Computed values

Task: estimate the r²SCAN + T-matrix and Boltzmann transport result for Li on Si's site in 4H-SiC (P63mc) (4H polytype, quasi-cubic (k) Si site, neutral, 3 unpaired electrons, 1e20 defects/cm³, averaged over directions) (remark: this method missed its lab check; leaves out scattering by the defect's spin or reorientation; the change in the bonds probably reaches beyond the atoms calculated).
Answer: LTC at room temperature with the defect modelled solely by its mass difference ΔM 360 W m⁻¹ K⁻¹ and κ_lat at room temperature with the defect modeled as a pure force-constant perturbation 173 W m⁻¹ K⁻¹